First-principles data

[DFT (r2SCAN)] CoNi₂Cu₂ in R3m, biaxial ε∥ = +0.75%, (0001) plane: net spin moment = 0.59 Bohr magnetons per atom
[DFT (PBE)] NbTaV2O8 in Pmmm: net spin moment = 0.29 Bohr magnetons per atom
[MACE-MPA-0 (machine-learned potential)] Ta3Nb3C2B4 in P-3m1: formation energy per atom = -0.61 eV per atom
[hybrid DFT (HSE06)] TlAlH₄ in I4/mcm, under biaxial strain of +4.5% in the (001) plane, other dimensions fixed: computed bandgap energy = 1.00 eV